Calculated properties

Formula  Space group  Case  Functional  Remark  Result
MoCr2TaCN3  P3m1, trigonal  -  SevenNet-l3i5 (machine-learned potential)  without LO-TO splitting  ω_max(Γ) 702 cm-1
AuPt  P4/mmm, tetragonal  +0.5% (110) biaxial strain  PET-OMAD-S (machine-learned potential)  without LO-TO splitting  ω_max(Γ) 175 cm-1
Ga2Sr4PN  Amm2, orthorhombic  -  PBE  -  average volume per atom 28.9 Å3/atom
SnTiSr2O6  I4/m, tetragonal  +2.4% (001) biaxial strain  PBE  -  lattice parameter along the a axis 5.785 Å; c-axis length 7.979 Å; mass density 5.444 g/cm3; ⟨d_NN⟩ 2.129 Å; shortest Sn–neighbor distance in the first coordination shell 2.046 Å; d_max from Sn to its first coordination shell 2.108 Å